ScIn2N3 (space group P-3m1), -0.5% biaxial strain in the (0001) plane
functional: vdW-DF3-opt1
computed minimum vertical band gap: 1.112 eV

ordered Zr$_{0.5}$Ti$_{0.5}$PtSi (space group P$\bar{4}$m2), -2.4% (100) biaxial strain, out-of-plane dimension fixed
functional: r2SCAN
E$_{strain}$: 27.37 meV/atom
average in-plane stress (tensile positive): -10.79 GPa

ZnCdAs$_2$O$_7$ (space group Cc)
functional: r2SCAN
CBM effective mass: 0.31 m₀

ordered Cd$_{0.5}$Mg$_{0.5}$S$_{0.75}$Se$_{0.25}$ (space group Pmm2)
functional: AM05
V/N: 25 Å^3/atom

ordered Ba$_{0.5}$Ca$_{0.5}$Ag$_2$S$_2$ (space group C2/m)
functional: r2SCAN
hole effective mass (harmonic mean over directions): 0.522 m₀
largest normal-mode wavenumber at the simulation cell's Brillouin-zone center: 274.7 cm^-1
enthalpy of mixing ΔH$_{mix}$ from the P$\bar{3}$m1 end members CaAg$_2$S$_2$ and BaAg$_2$S$_2$: 23.04 meV/atom

Nb$_2$W$_2$CN (space group I$\bar{4}$m2)
functional: r2SCAN
intrinsic resistivity at 300 K: 23 μΩ-cm

BaCd2AgSi (space group I4mm)
functional: WC
N(E) within ~0.2 eV of E$_F$: 0.361 states/eV per atom

ordered MgTe$_{0.5}$S$_{0.5}$ (space group Cm)
functional: rVV10
ρ$_{calc}$: 3.109 g/cm^3
mean nearest-neighbor separation: 2.554 angstrom
mean Te–neighbor distance (4 nearest neighbors): 2.837 angstrom
mean S–neighbor distance (4 nearest neighbors): 2.532 angstrom